Computed values

* Sr$_2$Pd$_2$Ag(100) slab (space group #127), 7.4 Å thick film: TM (remark: doubtful) density of states within about 0.2 eV of the Fermi level 0.368 states/eV per atom
* Pd$_8$Zn$_2$Sb(110) slab (space group #12), 7.7 Å thick film: r2SCAN meta-GGA surface energy 1.53 J/m²
* HgZn$_3$S$_2$Se$_2$ (space group #156), neutral S vacancy (VS) (site 2 of 4), 48-atom supercell: HSEsol calculated widest gap near the Fermi level 0.854 eV, calculated gap between filled and empty levels 0.854 eV
* BaInCrF$_6$ (space group #156), neutral In self-interstitial (In$_{i}$), 54-atom supercell: PBEsol+DMFT largest lasting moment of a d shell in the paramagnet 3.850 μB, largest instantaneous moment of a d shell 3.898 μB
* BaMgBiH (space group #156), neutral Bi self-interstitial (Bi$_{i}$), 32 atoms per supercell, pure elements as reference: DFT (PBEsol) formation energy 3.16 eV
* Ge$_3$Si (space group #51), Ge-site As (AsGe) (site 1 of 3), 1 out of 24: optPBE-vdW (remark: doubtful: it includes the strain energy of another functional's geometry) substitution energy 0.56 eV
* Hf$_2$SnSe$_6$ (space group #162), sheet, N = 3 layers: HSE06+D3 electron affinity 5.58 eV
* Zn$_6$S$_5$Se(10-10) slab (space group #157), 11.4 Å thick film: GAM electron affinity 3.41 eV
* Ta$_5$Nb$_2$Ni$_6$, (10-11) film, slab thickness of about 8 Å, surface indexed in the ordered cell: HISS calculated band gap 0.00 eV
* Cu$_2$InGaO$_4$ (space group #44), O-site S (SO) (site 4 of 4), 1 out of 16: r2SCAN meta-GGA calculated widest gap near the Fermi level 0.847 eV, calculated gap between filled and empty levels 0.847 eV
* Ag$_2$In$_2$GeO$_6$ (space group #12): r2SCAN meta-GGA volume 14.6 Å³ per atom
* orthorhombic MgSiN$_2$ (space group #33), Si-site Se (SeSi), 1 out of 8: r2SCAN meta-GGA calculated widest gap near the Fermi level 2.482 eV, calculated gap between filled and empty levels 2.482 eV [lab value: undoped MgSiN2 (Pna21): band gap 5.6 eV (X-ray emission and absorption)]
* ThIrAl (space group P-62m), (10-10) surface, 12.3 Å film: r2SCAN+D3(BJ) surface energy 1.90 J/m²
* HfZrCuSi$_4$ (space group #63): DFT (PBEsol) density of states within about 0.4 eV of the Fermi level 0.268 states/eV per atom, shear modulus (Hill average) 103.2 GPa, Young's modulus (Hill average) 249.2 GPa, Poisson's ratio (Hill average) 0.207, longitudinal speed of sound in a polycrystal 6.385 km/s, transverse speed of sound in a polycrystal 3.880 km/s
* Mg$_3$Y$_3$Pt$_2$Al (space group #189): r2SCAN+SOC formation energy -0.74 eV per atom
* W$_8$Mo(110) slab (space group #139), 6.7 Å thick film: PET-OMat-S (machine-learned potential) surface energy 3.20 J/m²